| Formula | System | Functional | Remark | Result |
|---|---|---|---|---|
| amorphous In-Zn-O with In:Zn = 1:2 | O atom (neighbours Zn at 1.90 Å (which has 4 O), Zn at 2.07 Å (4 O), In at 2.24 Å (5 O), In at 2.26 Å (6 O)), quenched structure 4, no defects, broadening of 1 eV, energy axis shifted so the ZnO peak matches experiment | LAK with a full core hole on r2SCAN geometries | not checked against measurements; a learned potential made the glass | oxygen K-edge photoabsorption cross section at peak 1 of 3 0.94 Mb; absolute height of the 2nd of 3 peaks in the oxygen K-edge absorption spectrum 0.83 Mb; O K-edge absorption cross section at the 3rd of 3 peaks 0.39 Mb |
| amorphous Ga-Zn-O with Ga:Zn = 1:2 | O atom (neighbours Ga at 1.81 Å (which has 4 O), Ga at 1.83 Å (4 O), Zn at 2.01 Å (4 O)), quenched structure 3, no defects, broadening of 1 eV, energy axis shifted so the ZnO peak matches experiment | r2SCAN with half a core hole | not checked against measurements; a learned potential made the glass | oxygen K-edge photoabsorption cross section at peak 1 of 2 1.17 Mb; absolute height of the 2nd of 2 peaks in the oxygen K-edge absorption spectrum 1.14 Mb |
| a-InGaZnO4 (cooling rate 270 K/ps) | O atom (neighbours Ga at 1.82 Å (which has 4 O), Ga at 1.86 Å (4 O), Zn at 1.98 Å (5 O); 3.28 Å from the defect) at an O vacancy (charge 0; the missing O was bonded to 2 In and 2 Zn; nearest metals In at 1.4 Å, Zn at 2.0 Å, Zn at 2.0 Å, Zn at 3.3 Å and Ga at 3.3 Å), smeared by 1 eV, energy axis anchored to the peak position measured for ZnO | r2SCAN with a full core hole | not checked against measurements; a learned potential made the glass; the structure isn't a minimum in HSE06; includes a lasting rearrangement of the glass | maximum cross section σ_max of the sole O K-edge absorption peak 1.18 Mb |
| amorphous In2O3 | O atom (neighbours In at 2.17 Å (which has 5 O), In at 2.18 Å (6 O), In at 2.25 Å (6 O), In at 2.31 Å (7 O)), quenched structure 6, no defects, broadening of 1 eV, energy axis shifted so the ZnO peak matches experiment | LAK with a full core hole on r2SCAN geometries | not checked against measurements; a learned potential made the glass | oxygen K-edge photoabsorption cross section at peak 1 of 3 1.21 Mb; absolute height of the 2nd of 3 peaks in the oxygen K-edge absorption spectrum 0.76 Mb; O K-edge absorption cross section at the 3rd of 3 peaks 0.39 Mb |
| amorphous In-Ga-Zn oxide (In:Ga:Zn = 1:1:4) | O atom (of a hydroxyl; neighbours Zn at 2.03 Å (which has 5 O), Zn at 2.06 Å (4 O), In at 2.33 Å (6 O); H at 0.997 Å; 1.0 Å from the defect) at interstitial H (charge +1; as a hydroxyl; nearest metals Zn at 2.4 Å, In at 2.5 Å, Zn at 2.5 Å, In at 2.6 Å and Zn at 2.7 Å), 1 eV broadening, energy scale calibrated to ZnO's measured peak | LAK with a full core hole on r2SCAN geometries | not checked against measurements; a learned potential made the glass; includes a lasting rearrangement of the glass | maximum cross section σ_max of the sole O K-edge absorption peak 1.70 Mb |
| amorphous InGaZnO_x (In/Ga/Zn molar ratio 1/2/1) | O atom (neighbours Ga at 1.94 Å (which has 5 O), Ga at 1.98 Å (5 O), Zn at 1.99 Å (4 O), Zn at 2.48 Å (4 O); 2.53 Å from the defect) at an O vacancy (charge 0; the missing O was bonded to 1 In and 2 Zn; nearest metals Zn at 1.6 Å, In at 1.6 Å, Zn at 1.9 Å, Ga at 3.4 Å and Ga at 3.6 Å), smeared by 1 eV, energy axis anchored to the peak position measured for ZnO | r2SCAN with half a core hole | not checked against measurements; a learned potential made the glass | oxygen K-edge photoabsorption cross section at peak 1 of 3 1.18 Mb; absolute height of the 2nd of 3 peaks in the oxygen K-edge absorption spectrum 0.66 Mb; O K-edge absorption cross section at the 3rd of 3 peaks 0.63 Mb |
| amorphous Ga-Zn-O with Ga:Zn = 5:1 | O atom (neighbours Ga at 1.83 Å (which has 4 O), Ga at 1.91 Å (4 O), Zn at 2.00 Å (5 O); 2.59 Å from the defect) at an O vacancy (charge 0; the missing O was bonded to 3 Ga; nearest metals Ga at 1.5 Å, Ga at 1.8 Å, Ga at 2.4 Å, Zn at 3.2 Å and Ga at 3.5 Å), smeared by 1 eV, energy axis anchored to the peak position measured for ZnO | LAK with a full core hole on r2SCAN geometries | not checked against measurements; a learned potential made the glass | oxygen K-edge photoabsorption cross section at peak 1 of 5 0.99 Mb; absolute height of the 2nd of 5 peaks in the oxygen K-edge absorption spectrum 0.86 Mb; O K-edge absorption cross section at the 3rd of 5 peaks 0.44 Mb; cross section at the 4th of 5 maxima in the O K-edge XANES 0.49 Mb; cross section at the 5th of 5 maxima in the O K-edge XANES 0.41 Mb |
| amorphous Ga-Zn oxide (Ga:Zn = 1:5) | O atom (neighbours Ga at 1.85 Å (which has 4 O), Zn at 1.91 Å (4 O), Zn at 1.98 Å (3 O); 2.44 Å from the defect) at an O vacancy (charge 0; the missing O was bonded to 1 Ga and 3 Zn; nearest metals Zn at 1.3 Å, Zn at 1.6 Å, Zn at 1.8 Å, Ga at 2.3 Å and Zn at 3.3 Å), 1 eV broadening, energy scale calibrated to ZnO's measured peak | r2SCAN with half a core hole | not checked against measurements; a learned potential made the glass | oxygen K-edge photoabsorption cross section at peak 1 of 2 1.24 Mb; absolute height of the 2nd of 2 peaks in the oxygen K-edge absorption spectrum 0.52 Mb |
| amorphous In-Zn-O with In:Zn = 1:3 | O atom (neighbours Zn at 1.94 Å (which has 4 O), Zn at 1.96 Å (4 O), Zn at 2.01 Å (4 O), Zn at 2.01 Å (3 O); 2.4 Å from the defect) at an O vacancy (charge 0; the missing O was bonded to 2 In and 1 Zn; nearest metals Zn at 1.2 Å, In at 1.9 Å, In at 2.1 Å, Zn at 3.2 Å and Zn at 3.4 Å), smeared by 1 eV, energy axis anchored to the peak position measured for ZnO | r2SCAN with a full core hole | not checked against measurements; a learned potential made the glass | oxygen K-edge photoabsorption cross section at peak 1 of 4 1.22 Mb; absolute height of the 2nd of 4 peaks in the oxygen K-edge absorption spectrum 0.69 Mb; O K-edge absorption cross section at the 3rd of 4 peaks 0.54 Mb; cross section at the 4th of 4 maxima in the O K-edge XANES 0.47 Mb |
| amorphous InGaZnO_x (In/Ga/Zn molar ratio 10/1/1) | O atom (neighbours Ga at 1.86 Å (which has 4 O), In at 2.03 Å (5 O), In at 2.10 Å (6 O)), quenched structure 7, no defects, broadening of 1 eV, energy axis shifted so the ZnO peak matches experiment | LAK with a full core hole on r2SCAN geometries | not checked against measurements; a learned potential made the glass | oxygen K-edge photoabsorption cross section at peak 1 of 2 0.77 Mb; absolute height of the 2nd of 2 peaks in the oxygen K-edge absorption spectrum 1.07 Mb |
| amorphous In-Zn-O with In:Zn = 1:1 | O atom (neighbours Zn at 1.99 Å (which has 4 O), In at 2.10 Å (6 O), In at 2.23 Å (6 O), In at 2.28 Å (5 O)), quenched structure 5, no defects, broadening of 1 eV, energy axis shifted so the ZnO peak matches experiment | r2SCAN with a full core hole | not checked against measurements; a learned potential made the glass | oxygen K-edge photoabsorption cross section at peak 1 of 2 1.17 Mb; absolute height of the 2nd of 2 peaks in the oxygen K-edge absorption spectrum 0.80 Mb |
| amorphous In-Ga oxide (In:Ga = 1:2) | O atom (neighbours Ga at 1.83 Å (which has 5 O), Ga at 1.93 Å (5 O), In at 2.16 Å (6 O)), defect-free, quenched sample 6, 1 eV broadening, energy scale calibrated to ZnO's measured peak | LAK with a full core hole on r2SCAN geometries | not checked against measurements; a learned potential made the glass | oxygen K-edge photoabsorption cross section at peak 1 of 4 1.09 Mb; absolute height of the 2nd of 4 peaks in the oxygen K-edge absorption spectrum 1.01 Mb; O K-edge absorption cross section at the 3rd of 4 peaks 0.76 Mb; cross section at the 4th of 4 maxima in the O K-edge XANES 0.44 Mb |
| amorphous Ga-Zn-O with Ga:Zn = 2:1 | O atom (of a hydroxyl; neighbours Ga at 1.90 Å (which has 4 O), Ga at 1.93 Å (4 O); H at 1.000 Å; 1.0 Å from the defect) at interstitial H (charge +1; as a hydroxyl; nearest metals Ga at 2.4 Å, Zn at 2.5 Å, Ga at 2.5 Å, Ga at 2.6 Å and Zn at 3.3 Å), smeared by 1 eV, energy axis anchored to the peak position measured for ZnO | r2SCAN with a full core hole | not checked against measurements; a learned potential made the glass | oxygen K-edge photoabsorption cross section at peak 1 of 2 1.13 Mb; absolute height of the 2nd of 2 peaks in the oxygen K-edge absorption spectrum 1.47 Mb |
| amorphous InGaZnO_x (In/Ga/Zn molar ratio 2/1/1) | O atom (neighbours In at 2.08 Å (which has 5 O), In at 2.10 Å (4 O), In at 2.27 Å (4 O), In at 2.30 Å (5 O); 2.69 Å from the defect) at an O vacancy (charge 0; the missing O was bonded to 3 In and 1 Zn; nearest metals Zn at 1.5 Å, In at 2.1 Å, In at 2.1 Å, In at 2.6 Å and In at 3.5 Å), smeared by 1 eV, energy axis anchored to the peak position measured for ZnO | r2SCAN with half a core hole | not checked against measurements; a learned potential made the glass; it may ionize in a larger cell | oxygen K-edge photoabsorption cross section at peak 1 of 3 0.99 Mb; absolute height of the 2nd of 3 peaks in the oxygen K-edge absorption spectrum 0.90 Mb; O K-edge absorption cross section at the 3rd of 3 peaks 0.45 Mb |
| amorphous InGaZnO_x (In/Ga/Zn molar ratio 3/2/1) | O atom (neighbours Ga at 1.81 Å (which has 4 O), In at 2.10 Å (5 O), In at 2.18 Å (5 O), In at 2.61 Å (6 O)), quenched structure 1, no defects, broadening of 1 eV, energy axis shifted so the ZnO peak matches experiment | r2SCAN with a full core hole | not checked against measurements; a learned potential made the glass | oxygen K-edge photoabsorption cross section at peak 1 of 4 1.22 Mb; absolute height of the 2nd of 4 peaks in the oxygen K-edge absorption spectrum 0.75 Mb; O K-edge absorption cross section at the 3rd of 4 peaks 0.60 Mb; cross section at the 4th of 4 maxima in the O K-edge XANES 0.49 Mb |
| amorphous In-Ga-O with In:Ga = 3:1 | O atom (neighbours Ga at 1.89 Å (which has 4 O), Ga at 1.93 Å (4 O), In at 2.30 Å (6 O), In at 2.32 Å (5 O)), quenched structure 6, no defects, broadening of 1 eV, energy axis shifted so the ZnO peak matches experiment | r2SCAN with half a core hole | not checked against measurements; a learned potential made the glass | maximum cross section σ_max of the sole O K-edge absorption peak 1.40 Mb |
| amorphous In-Zn-O with In:Zn = 2:1 | O atom (neighbours Zn at 1.98 Å (which has 4 O), In at 2.11 Å (5 O), In at 2.16 Å (5 O), In at 2.22 Å (5 O)), quenched structure 4, no defects, broadening of 1 eV, energy axis shifted so the ZnO peak matches experiment | LAK with a full core hole on r2SCAN geometries | not checked against measurements; a learned potential made the glass | oxygen K-edge photoabsorption cross section at peak 1 of 2 1.34 Mb; absolute height of the 2nd of 2 peaks in the oxygen K-edge absorption spectrum 0.75 Mb |
| amorphous In-Zn-O with In:Zn = 1:5 | O atom (of a hydroxyl; neighbours Zn at 1.93 Å (which has 4 O), Zn at 1.97 Å (4 O); H at 0.982 Å; 0.98 Å from the defect) at interstitial H (charge +1; as a hydroxyl; nearest metals Zn at 2.4 Å, Zn at 2.6 Å, Zn at 2.6 Å, Zn at 2.8 Å and Zn at 2.9 Å), smeared by 1 eV, energy axis anchored to the peak position measured for ZnO | r2SCAN with half a core hole | not checked against measurements; a learned potential made the glass; includes a lasting rearrangement of the glass | oxygen K-edge photoabsorption cross section at peak 1 of 2 1.07 Mb; absolute height of the 2nd of 2 peaks in the oxygen K-edge absorption spectrum 1.05 Mb |
| amorphous In-Zn oxide (In:Zn = 5:1) | O atom (neighbours Zn at 1.98 Å (which has 4 O), In at 2.08 Å (5 O), In at 2.15 Å (6 O)), defect-free, quenched sample 3, 1 eV broadening, energy scale calibrated to ZnO's measured peak | r2SCAN with a full core hole | not checked against measurements; a learned potential made the glass | oxygen K-edge photoabsorption cross section at peak 1 of 3 0.91 Mb; absolute height of the 2nd of 3 peaks in the oxygen K-edge absorption spectrum 0.73 Mb; O K-edge absorption cross section at the 3rd of 3 peaks 0.41 Mb |
| amorphous In-Ga oxide (In:Ga = 1:5) | O atom (neighbours Ga at 1.86 Å (which has 4 O), Ga at 2.03 Å (5 O), Ga at 2.13 Å (5 O), Ga at 2.17 Å (5 O)), defect-free, quenched sample 1, 1 eV broadening, energy scale calibrated to ZnO's measured peak | r2SCAN with half a core hole | not checked against measurements; a learned potential made the glass | oxygen K-edge photoabsorption cross section at peak 1 of 4 1.26 Mb; absolute height of the 2nd of 4 peaks in the oxygen K-edge absorption spectrum 1.04 Mb; O K-edge absorption cross section at the 3rd of 4 peaks 0.93 Mb; cross section at the 4th of 4 maxima in the O K-edge XANES 0.48 Mb |
| amorphous InGaZnO_x (In/Ga/Zn molar ratio 1/3/2) | O atom (neighbours Ga at 1.81 Å (which has 4 O), Zn at 1.89 Å (4 O), In at 2.17 Å (5 O)), quenched structure 7, no defects, broadening of 1 eV, energy axis shifted so the ZnO peak matches experiment | LAK with a full core hole on r2SCAN geometries | not checked against measurements; a learned potential made the glass | oxygen K-edge photoabsorption cross section at peak 1 of 2 1.00 Mb; absolute height of the 2nd of 2 peaks in the oxygen K-edge absorption spectrum 0.41 Mb |
| amorphous In-Ga-Zn oxide (In:Ga:Zn = 2:3:1) | O atom (neighbours Ga at 1.80 Å (which has 4 O), In at 2.14 Å (6 O), In at 2.14 Å (6 O)), defect-free, quenched sample 6, 1 eV broadening, energy scale calibrated to ZnO's measured peak | r2SCAN with half a core hole | not checked against measurements; a learned potential made the glass | oxygen K-edge photoabsorption cross section at peak 1 of 2 1.03 Mb; absolute height of the 2nd of 2 peaks in the oxygen K-edge absorption spectrum 1.01 Mb |
| amorphous InGaZnO_x (In/Ga/Zn molar ratio 1/4/1) | O atom (neighbours Ga at 1.89 Å (which has 4 O), Ga at 1.90 Å (5 O), In at 2.18 Å (6 O)), quenched structure 1, no defects, broadening of 1 eV, energy axis shifted so the ZnO peak matches experiment | LAK with a full core hole on r2SCAN geometries | not checked against measurements; a learned potential made the glass | oxygen K-edge photoabsorption cross section at peak 1 of 3 1.33 Mb; absolute height of the 2nd of 3 peaks in the oxygen K-edge absorption spectrum 0.81 Mb; O K-edge absorption cross section at the 3rd of 3 peaks 0.81 Mb |
| amorphous In-Ga-Zn oxide (In:Ga:Zn = 2:1:3) | O atom (neighbours Zn at 2.08 Å (which has 4 O), In at 2.11 Å (4 O), In at 2.11 Å (5 O), In at 2.35 Å (6 O); 1.98 Å from the defect) at an O vacancy (charge +2; the missing O was bonded to 2 In and 2 Zn; nearest metals Zn at 2.1 Å, In at 2.3 Å, In at 2.3 Å, Zn at 2.4 Å and Zn at 3.5 Å), 1 eV broadening, energy scale calibrated to ZnO's measured peak | r2SCAN with a full core hole | not checked against measurements; a learned potential made the glass | oxygen K-edge photoabsorption cross section at peak 1 of 4 0.92 Mb; absolute height of the 2nd of 4 peaks in the oxygen K-edge absorption spectrum 0.74 Mb; O K-edge absorption cross section at the 3rd of 4 peaks 0.61 Mb; cross section at the 4th of 4 maxima in the O K-edge XANES 0.51 Mb |
| amorphous InGaZnO_x (In/Ga/Zn molar ratio 1/1/2) | O atom (neighbours Zn at 1.96 Å (which has 4 O), Zn at 1.98 Å (4 O), Zn at 2.01 Å (4 O), In at 2.20 Å (6 O); 2.57 Å from the defect) at an O vacancy (charge 0; the missing O was bonded to 1 Ga and 3 Zn; nearest metals Ga at 1.4 Å, Zn at 1.7 Å, Zn at 2.0 Å, Zn at 2.2 Å and In at 2.9 Å), smeared by 1 eV, energy axis anchored to the peak position measured for ZnO | LAK with a full core hole on r2SCAN geometries | not checked against measurements; a learned potential made the glass | oxygen K-edge photoabsorption cross section at peak 1 of 4 1.28 Mb; absolute height of the 2nd of 4 peaks in the oxygen K-edge absorption spectrum 0.56 Mb; O K-edge absorption cross section at the 3rd of 4 peaks 0.60 Mb; cross section at the 4th of 4 maxima in the O K-edge XANES 0.67 Mb |
| amorphous In-Ga-Zn oxide (In:Ga:Zn = 3:1:2) | O atom (neighbours Ga at 1.87 Å (which has 4 O), Ga at 1.88 Å (4 O), Ga at 1.89 Å (4 O)), defect-free, quenched sample 7, 1 eV broadening, energy scale calibrated to ZnO's measured peak | LAK with a full core hole on r2SCAN geometries | not checked against measurements; a learned potential made the glass | oxygen K-edge photoabsorption cross section at peak 1 of 4 1.33 Mb; absolute height of the 2nd of 4 peaks in the oxygen K-edge absorption spectrum 0.70 Mb; O K-edge absorption cross section at the 3rd of 4 peaks 0.64 Mb; cross section at the 4th of 4 maxima in the O K-edge XANES 0.33 Mb |
| amorphous Ga2O3 | O atom (neighbours Ga at 1.85 Å (which has 4 O), Ga at 1.88 Å (5 O), Ga at 2.01 Å (5 O)), defect-free, quenched sample 8, 1 eV broadening, energy scale calibrated to ZnO's measured peak | LAK with a full core hole on r2SCAN geometries | not checked against measurements; a learned potential made the glass | oxygen K-edge photoabsorption cross section at peak 1 of 4 1.46 Mb; absolute height of the 2nd of 4 peaks in the oxygen K-edge absorption spectrum 0.70 Mb; O K-edge absorption cross section at the 3rd of 4 peaks 0.74 Mb; cross section at the 4th of 4 maxima in the O K-edge XANES 0.33 Mb |
| amorphous InGaZnO_x (In/Ga/Zn molar ratio 3/1/1) | O atom (of a hydroxyl; neighbours In at 2.10 Å (which has 6 O), In at 2.11 Å (5 O), In at 2.25 Å (6 O); H at 0.991 Å; 0.99 Å from the defect) at interstitial H (charge +1; as a hydroxyl; nearest metals In at 2.3 Å, In at 2.6 Å, In at 2.7 Å, In at 2.9 Å and In at 3.3 Å), smeared by 1 eV, energy axis anchored to the peak position measured for ZnO | LAK with a full core hole on r2SCAN geometries | not checked against measurements; a learned potential made the glass; includes a lasting rearrangement of the glass | oxygen K-edge photoabsorption cross section at peak 1 of 3 1.05 Mb; absolute height of the 2nd of 3 peaks in the oxygen K-edge absorption spectrum 0.86 Mb; O K-edge absorption cross section at the 3rd of 3 peaks 0.90 Mb |
| amorphous Ga-Zn-O with Ga:Zn = 1:1 | O atom (neighbours Zn at 1.89 Å (which has 4 O), Zn at 1.91 Å (4 O), Zn at 2.01 Å (4 O), Zn at 2.03 Å (4 O)), quenched structure 3, no defects, broadening of 1 eV, energy axis shifted so the ZnO peak matches experiment | r2SCAN with a full core hole | not checked against measurements; a learned potential made the glass | oxygen K-edge photoabsorption cross section at peak 1 of 2 0.76 Mb; absolute height of the 2nd of 2 peaks in the oxygen K-edge absorption spectrum 1.12 Mb |
| amorphous In-Ga-O with In:Ga = 2:1 | O atom (of a hydroxyl; neighbours Ga at 1.93 Å (which has 5 O), In at 2.21 Å (6 O), Ga at 2.34 Å (5 O); H at 0.983 Å; 0.98 Å from the defect) at interstitial H (charge +1; as a hydroxyl; nearest metals Ga at 2.4 Å, In at 2.6 Å, Ga at 2.8 Å, Ga at 2.9 Å and In at 3.0 Å), smeared by 1 eV, energy axis anchored to the peak position measured for ZnO | r2SCAN with a full core hole | not checked against measurements; a learned potential made the glass | oxygen K-edge photoabsorption cross section at peak 1 of 2 1.11 Mb; absolute height of the 2nd of 2 peaks in the oxygen K-edge absorption spectrum 1.18 Mb |